{"compound": "HfCoSn", "space_group": "F-43m", "system": "(100) surface", "method": "r2SCAN", "remark": "on (100), N next to Co and Hf, H to Co", "dissociation barrier of adsorbed NH3 (r2SCAN) [eV]": 0.83, "r2SCAN TS energy for NH3 dissociation relative to the gas-phase molecule and clean surface [eV]": -0.21}
{"compound": "NbNiB", "space_group": "Cmcm, #63", "method": "r2SCAN", "E_f [eV/atom]": -0.59}